{"compound": "half-Heusler SnIrTi", "method": "GGA-PBE", "lead of parallel spins over the best other order [meV per magnetic atom]": 0.0}
{"compound": "ZnCo2V", "space_group": "Fm-3m", "method": "r²SCAN", "lead of parallel spins over the best other order [meV per magnetic atom]": -87}
{"compound": "CuPdF6", "space_group": "C2", "method": "r²SCAN", "lead of parallel spins over the best other order [meV per magnetic atom]": 6}
{"compound": "ZnFe3O4", "space_group": "P42/mmc", "method": "r2SCAN+U", "lead of parallel spins over the best other order [meV per magnetic atom]": -47}